DFT results

With r²SCAN+rVV10, we obtain for InCe3Rb3S8 (R-3m) a ΔHf of -1.81 eV atom⁻¹.
With r²SCAN, we obtain for AlCu2Sr (R3m) a ΔHf of -0.18 eV atom⁻¹.